[RPBE] RuLaBa2O6 [P-1], under 5 GPa pressure (remark: doubtful: it includes the strain energy of another functional's geometry): enthalpy relative to the R-3 phase = 0.020 meV per atom